First-principles data

The reaction MgH* + F* + SiH4(g) → MgH2* + SiH3F(g) at a top Mg atom (originally bonded to 5 F) on (110) surface of MgF₂ (surface unit cell of 1.58 nm²) was studied in RPBE//r2SCAN+rVV10 (remark: not checked against measurements; a state may be metastable), where its reaction energy of the ligand's uptake equals 1.25 eV.
Within r²SCAN, cleavage through a sheet of Se on Cu sites in the (111) plane of Cu (space group Fm-3m) (Se coverage 4.52 atoms nm⁻² or 1 per 4 primitive 1×1 cells, no net cell charge, cleavage through a 2.06 Å interlayer gap, Se on the relaxed free surface after separation) is found to have a Bader charge of Se of -0.55 e, a shortest Se-Cu distance of 2.549 Å and a height of Se above the outermost host atom of 0.76 Å.
An O monovacancy (V_O) in ordered Hf₀.₅Zr₀.₅O₂ (space group Pc) (polar orthorhombic phase, Hf and Zr in alternate (001) planes, charge -1, spin 1/2, on the O site with 2 Hf and 2 Zr at a mean 2.19 Å, about C1 symmetry, nucleus: Hf with 7 O at 2.04 to 2.23 Å, 3.93 Å from the atom with the most spin) was studied in DD-PBE0 on HSE06 geometries, where its net spin on the atom (in its Voronoi cell) equals 0.004 electrons.
Sr substituting for Hf at the 180° domain wall on (010) in ferroelectric orthorhombic (Pca2_1) HfO₂ (tetragonal mode in antiphase across the wall, in-register polar layers (Pbca-like), -2 charge state, defect position (0, 0, 0) in nonpolar parent cell units, one defect every 106 Å² of wall, wall motion via oxygen crossing the cation layer) was studied in r2SCAN+rVV10 (remark: not checked against measurements), where its barrier for the same area of wall without the defect equals 1.570 eV.
Within LAK on r2SCAN geometries, an O atom (bonded to 2 In, 1 Ga and 1 Zn; 2.47 Å from the defect) at interstitial H (charge -1; as H on metal; nearest metals Ga at 1.7 Å, In at 1.9 Å, Zn at 2.7 Å, In at 3.1 Å and Zn at 3.2 Å) in amorphous In-Ga-Zn oxide (In:Ga:Zn = 1:1:2) (remark: such values missed their lab check; a learned potential made the glass; usually not the lowest form at this charge) is found to have a quadrupole coupling C_Q of ¹⁷O of -2.28 MHz.
The metal atom (of those within 4 Å) whose 1s level changes most at interstitial H (charge +1) in amorphous InGaZnO4 (cooled at 270 K/ps) was studied in r2SCAN ΔSCF (remark: not checked against measurements; a learned potential made the glass; without the cell's charged background, about 0.2 eV higher per unit of positive charge; some sites include a lasting rearrangement of the glass), where its core-level In 3d binding-energy shift (relative to its element's mean in the defect-free film, lowest of 8 sites where that is In) equals -0.03 eV, its core-level In 3d binding-energy shift (relative to its element's mean in the defect-free film, highest of 8 sites where that is In) equals 0.75 eV, its core-level In 3d binding-energy shift (relative to its element's mean in the defect-free film, mean over the 3 sites where it's bonded to 5 O) equals 0.42 eV, its core-level In 3d binding-energy shift (relative to its element's mean in the defect-free film, mean over the 4 sites where it's bonded to 6 O) equals 0.10 eV, its core-level Zn 2p binding-energy shift (relative to its element's mean in the defect-free film, mean over 12 sites where that is Zn) equals 0.43 eV and its core-level Zn 2p binding-energy shift (relative to its element's mean in the defect-free film, lowest of 12 sites where that is Zn) equals -0.06 eV.
The reaction O-H* + Hf(NMe2)4 → O-Hf(NMe2)3* + HNMe2 (Hf(NMe2)4 = tetrakis(dimethylamido)hafnium) at a full inhibitor layer of trichloro(propyl)silane (bound by Si(nPr)Cl3 + H* → SiC3H7Cl2* + HCl; 2.5 per nm²), less one molecule per cell, on amorphous HfO₂ with 6.7×10¹⁴ OH/cm² (lateral cell area 1.19 nm², under 10 Pa of gas) was studied in transition-state theory on ωB97M-V//r2SCAN+rVV10 (remark: not checked against measurements; a surface atom is drawn up, over an unknown barrier; one patch of a glass that a learned potential made; with estimated vibrations), where its log10 of the rate constant of desorption of the gaseous product in s⁻¹ (250 °C) equals 12.5.
H at the grain boundary of a Σ13 (431)[-111] symmetric tilt bicrystal of bcc Mo (interstitial dopant, areal concentration 3.95×10¹⁸ m⁻²) was studied in r²SCAN, where its shortest H-Mo distance equals 2.02 Å, its Bader charge of the H solute equals -0.45 e and its expansion normal to the boundary, relative to the clean one equals 0.04 Å.
Within RPBE//r2SCAN+rVV10, the removal of one surface atom as NH3(g) on initially bare AlN(10-10), after adsorbing 4.3 HBr per nm² (0.93 nm² cell) (remark: not checked against measurements; an upper bound) is found to have a removal energy (at the easiest site found, with any ligands taken from the surface) of 4.83 eV.
The removal of one surface atom as Ir(g) on H-covered Ir(100) at a coverage of 6.8 H atoms/nm², starting from the clean surface (surface unit cell of 1.18 nm²) was studied in RPBE//r2SCAN+rVV10 (remark: not checked against measurements; an upper bound), where its removal energy (at the easiest site found, with any ligands taken from the surface) equals 7.03 eV.
Within PBE0-D3(BJ)//ωB97X-D3(BJ), the gas-phase dissociation GaCl(NMe2)2 → Ga(NMe2)2 + Cl (remark: not checked against measurements) is found to have a bond dissociation energy at 0 K of 4.49 eV.
The reaction pyridine → C5H4N* + H* (by C-H scission) on wurtzite CoO(0001) with 5.7 bridging OH per nm² (a model of native cobalt oxide) (1.40 nm² surface unit cell) was studied in optB88-vdW//r2SCAN+rVV10 (remark: r2SCAN+rVV10 missed its lab check on barriers; a lower path may exist; other bonds change too; this method nearly closes the oxide's gap), where its transition-state energy (relative to the separated reactants) equals -0.23 eV.